INT3 of W-O bond cleavage in the WO₂(OH)-OWO₂OH cluster model of WO₃ by H₃PO₄ in aqueous solution, 4 further explicit waters, etchant at 1 mol/L, a path on which the metal first binds the new group; at this point: with the bond whole and a new group other than water on the metal
functional: B3LYP-D4/C-PCM
length of the W–O bond to the leaving group: 2.255 Å